First-principles data

formula & space group & system & method & remark & result & measured \\
\hline
SbInSeTe₂ & R3m & two-dimensional (2D) nanosheet, thickness of 2 layers & PBE+D3(BJ) & doubtful: the gap is so narrow that the bands may be crossed or inverted & computed VBM–CBM gap 0.14 eV & - \\
ZrSeTe & P3m1 & two-dimensional (2D) nanosheet, thickness of 5 layers & PW91 & - & computed VBM–CBM gap 0.00 eV & - \\
In₃PAsSb & Cm & (010) face, film thickness 6.6 Å & r2SCAN & - & mean NN distance 2.612 angstrom; slab thickness d between the centres of the outermost atoms 5.142 angstrom; smallest interatomic separation 2.521 angstrom & - \\
wurtzite CdO & P63mc & (10-10) surface, 15.7 Å film & MACE-MPA-0+D3(BJ) (machine-learned potential) & - & surface energy per unit area 0.92 J/m^2 & CdO (Fm-3m): mean surface energy 0.5 J/m² (rough surface enthalpy from heat of dissolution of powder, heat of solution calorimetry) \\
RuNiSi₂ & P2₁ & (001) face, film thickness 9.1 Å & PBEsol & - & work function Φ 4.49 eV & - \\
TaWMo2 & P2/m & - & LAK & - & average DOS within approximately ±0.4 eV of the Fermi level 0.410 states/eV per atom & - \\
CsTe₂O₆ & R-3m & selenium dopant on a tellurium site (SeTe) (site 1 of 2), substituted fraction x = 1/8 & PBEsol & - & average DOS within approximately ±0.4 eV of the Fermi level 0.027 states/eV per atom & - \\
ThAgPO & P4/nmm & - & r2SCAN & - & average DOS within approximately ±0.4 eV of the Fermi level 0.016 states/eV per atom & - \\
Ga2NP & P3m1 & - & PET-OMAD-S (machine-learned potential) & - & elastic stiffness constant C44 49.17 GPa & - \\
SbGaSe₂Te & R3m & two-dimensional (2D) nanosheet, thickness of 2 layers & PBE+D3(BJ) & doubtful & work function Φ 4.18 eV & - \\
zinc blende gallium antimonide & - & tellurium dopant on an antimony site (TeSb), substituted fraction x = 1/16 & PBE+D3(BJ) & doubtful: it includes the strain energy of another functional's geometry & ΔE_sub 0.33 eV & - \\
ZrAsBr & P3m1 & - & PBE+D3(BJ) & doubtful & hole effective mass (harmonic mean over directions) 1.553 m_e & - \\